First-principles data

Formula & System & Theory & Remark & Transition-state energy relative to the adsorbed state [eV] & ΔE$_{TS}$ with reactants at infinite separation as reference [eV] & Reverse activation energy from the adsorbed products [eV] & Overall kinetic barrier for reaction and desorption (largest cumulative climb between any state and a later one) [eV] \\
\hline
α-cristobalite SiO2(101) with 4.9 single silanols per nm² & reaction O-Sb(OEt)2* + H → O-Sb(OEt)* + EtOH (ligand's removal by a hydrogen atom; following O-H* + Sb(OEt)3 → O-Sb(OEt)2* + EtOH; the grafted Sb is bonded to one O of the surface), 1.63 nm² cell & r²SCAN+rVV10 & not checked against measurements; a lower path may exist & 0.44 & 0.37 & 1.95 & 0.86 \\